Simulation summary

r2SCAN+rVV10//rev-vdW-DF2 run on the reaction CH3OH* → CH3* + OH* on Mo(110) precovered with 2.3 (EtCp) per nm², 1.75 nm² cell (remark: the same calculation in rev-vdW-DF2 missed its lab check on clean surfaces' barriers) finished: activation barrier from the adsorbed reactant = 1.03 eV, reverse activation barrier from the separately adsorbed products = 3.28 eV, energy of the transition state relative to the gas-phase reactant = 0.49 eV
ωB97M(2) with measured sublimation enthalpies and rev-vdW-DF2's formation energy of the solid run on reaction Ti(N(CH3)2)3Cp(g) + 4 Al(CH3)3(g) + 9/2 H2(g) → Al3Ti(s) + AlCp(g) + 3 HCN(g) + 15 CH4(g) (remark: the same calculation in ωB97M-V missed its lab check) finished: reaction enthalpy at 298 K = -3.26 eV
HSE06 run on wurtzite aluminum nitride, Li-Si pair (Li_Al–Si_Al), charge 0, spin 1/2, about C1 symmetry, nucleus: Al with 4 N at 1.86 to 1.92 Å, 1.88 Å from the atom with the most spin (remark: the isotropic part lacks core polarization) finished: isotropic ²⁷Al hyperfine coupling a = -28.6 MHz, axial ²⁷Al hyperfine coupling b (A∥ = a + 2b) = 1.20 MHz
r2SCAN run on amorphous 3:1:2 indium-gallium-zinc oxide, Ga atom (bonded to 5 O; 3.73 Å from the defect) at interstitial H (charge +1; as a hydroxyl; nearest metals Zn at 2.4 Å, In at 2.5 Å, Zn at 2.7 Å, In at 2.8 Å and Ga at 2.8 Å) (remark: not checked against measurements; a learned potential made the glass; without the cell's charged background, about 0.2 eV higher per unit of positive charge; with the core hole its sign may differ) finished: initial-state Ga 1s binding-energy shift (relative to its element's mean in the defect-free film) = -0.28 eV, initial-state Ga 1s binding-energy shift (relative to the same atom without the defect) = 0.01 eV
HSE06//r2SCAN+rVV10 run on monolayer MoS2, after adsorbing 8.6 Cl per nm², removal of one surface atom as MoCl5(g), 1.40 nm² cell (remark: not checked against measurements; a rebuilt layer, which a real surface needn't reach; an upper bound; its electronic state is in doubt) finished: removal energy (at the easiest site found, with any ligands taken from the surface) = 0.49 eV
r2SCAN+rVV10 run on cluster of 5 Au atoms on a single layer of 1T-SnS2, putative global minimum, unreacted with the surface (remark: this method missed its lab check) finished: energy per atom relative to the bulk metal = 1.29 eV, binding energy per atom against free atoms (positive if bound) = 2.52 eV, energy to split into adsorbed clusters of 3 and 2 atoms = 1.54 eV
r2SCAN run on zinc-blende GaP (F-43m), Si on Ga's site next to Zn on Ga's site, in its lowest form at each charge (remark: not checked against measurements) finished: relaxation volume (charge 0) = -4.8 Å³, slope of the formation energy with tensile biaxial strain in the (001) plane (charge 0, minimum over orientations) = 27 meV/%, slope of the formation energy with tensile biaxial strain in the (001) plane (charge 0, maximum over orientations) = 32 meV/%, slope of the formation energy with tensile strain under uniaxial stress along [110] (charge 0, minimum over orientations) = 13 meV/%, slope of the formation energy with tensile strain under uniaxial stress along [110] (charge 0, maximum over orientations) = 15 meV/%
r2SCAN run on lithium and phosphorus co-doped zinc blende AlN, 8.33 at.% Li and 8.33 at.% P on the cation sublattice, zero external stress, random alloy modelled by one Al40Li4P4N48 SQS (remark: not checked against measurements) finished: lattice constant a = 4.354 Å
r2SCAN+rVV10 run on hydroxylated α-Al2O3(0001), with 15.3 bridging OH per nm², reaction O-H* + FeCp2 → O-Fe(C5H5)* + CpH (first ligand exchange), 1.37 nm² cell finished: length of the new Fe-O bond in the product = 1.92 Å
binary-encounter-Bethe (BEB) theory on G0W0 levels//ωB97X-D3(BJ) run on gaseous SiF2(OH), name: difluoro(hydroxo)silicon (remark: not checked against measurements) finished: electron-impact ionization rate coefficient (Maxwellian electrons, kT = 2 eV) = 7.1e-17 m³/s, electron-impact ionization rate coefficient (Maxwellian electrons, kT = 3 eV) = 6.6e-16 m³/s, electron-impact ionization rate coefficient (Maxwellian electrons, kT = 5 eV) = 5.2e-15 m³/s, electron-impact ionization rate coefficient (Maxwellian electrons, kT = 10 eV) = 3.4e-14 m³/s
rev-vdW-DF2 run on NH3 on C2H5-precovered Ru(0001) (3.9 C2H5/nm²), surface cell area 1.02 nm² finished: net Bader charge on the adsorbate = 0.10 e, work function change on adsorption = -0.43 eV, highest harmonic wavenumber of the adsorbate = 3423 cm-1
optB86b-vdW on r2SCAN geometries run on hexagonal Zr (zirconium) (P63/mmc), substitutional La (remark: not checked against measurements) finished: solution energy (against bulk La) = 0.70 eV
HSE06 run on sphalerite (zinc sulphide), P on the Zn site finished: emission width at 300 K (hole capture at charge 0) = 0.55 eV
RPBE on rescaled r2SCAN geometries run on hexagonal VSi2 (vanadium disilicide) (P6222), bound C–vacancy pair, with the vacancy on the V site,, C coordinated by 4 Si and 1 V, vacancy formation energy included, C from CH4 releasing H2, removed V referenced to elemental V (remark: not checked against measurements) finished: solution energy (without zero-point energy) = 6.36 eV, solution energy (with zero-point energy from r2SCAN) = 5.82 eV
HSE06+D3(BJ) run on S vacancy near the interface of amorphous HfO2 on one-layer MoS2, 1.5 Å into the monolayer MoS2 from interface 2, total charge +1, reaction: H in the S vacancy → the vacancy + H on a nearby anion (remark: one path at one site in one model; the products have a lower arrangement; not checked against measurements) finished: reverse barrier = 2.52 eV, reaction energy (final less initial state) = -0.81 eV
r2SCAN+rVV10 run on antipolar o-ZrO2 (Pbca) with 6.25% La cation substitution compensated by 1.56% vacancies on the O sublattice, Zr30La2O63 SQS supercell, one configuration, matched to the polar phase's (001) plane at -2% biaxial strain, own lowest-energy orientation (remark: not checked against measurements) finished: energy relative to the polar Pca21 film = -34.0 meV per formula unit